Calculated properties

At the PBE+D3(BJ) level, Al₄SSeTe₂ (space group P3m1, trigonal) shows a reciprocal of the direction-averaged inverse hole effective mass of 0.381 m0. According to DFT (PBEsol), K₂O₆SbTa (space group P4/mmm, tetragonal) (remark: doubtful) has a reciprocal of the direction-averaged inverse hole effective mass of 1.208 m0. At the PBE+D3(BJ) level, β-GaSe (space group P63/mmc) (-1.2% biaxial strain in the (0001) plane) shows a reciprocal of the direction-averaged inverse hole effective mass of 0.251 m0, an energy relative to the unstrained structure of 2.820 meV atom⁻¹ and an average in-plane stress (tensile positive) of -1.409 GPa. Experimentally, unstrained GaSe (hexagonal, P63/mmc) has a hole mass of 0.2 m_e (along c). At the r2SCAN+D3(BJ) level, MoS₂Se₂W (space group P-3m1, trigonal) (under uniaxial strain of -1% in the [1-100] direction) shows a reciprocal of the direction-averaged inverse hole effective mass of 1.156 m0, an energy relative to the unstrained structure of 1.325 meV atom⁻¹ and a longitudinal stress in uniaxial tension (+) or compression (−) of -2.121 GPa.